| Compound | System | Theory | Remark | Quadrupole interaction constant C_Q of the ⁷¹Ga nucleus [MHz] | Quadrupolar asymmetry parameter ηQ |
|---|---|---|---|---|---|
| amorphous InGaZnO4 of low density (5.24 g/cm³) | Ga atom (with a share of the trapped electrons; neighbours O at 1.88, 1.91 and 1.93 Å; nearest metal Ga at 2.67 Å; 1.6 Å from the defect) at an O vacancy (charge 0; the missing O was bonded to 2 Ga and 1 Zn; nearest metals Ga at 1.6 Å, Ga at 1.7 Å, Zn at 2.6 Å, Ga at 3.3 Å and Zn at 3.5 Å) | r2SCAN | such values missed their lab check; a learned potential made the glass | -11.9 | 0.04 |